Compound & Space group & Theory & Formation energy [eV atom⁻¹] & experimental value \\
\hline
trigonal Ba$_2$Pd & P-3m1 & r²SCAN & -0.45 & - \\
monoclinic Ra$_2$ErPaO$_6$ & C2/m & r2SCAN+rVV10 & -3.67 & - \\
cubic BaInO$_3$ & Pm-3m & r²SCAN & -2.01 & - \\
1T-TaS$_2$ & - & vdW-DF3-opt2 & -1.12 & TaS2 (phase not stated): formation enthalpy = -354 kJ/mol (298.15 K) \\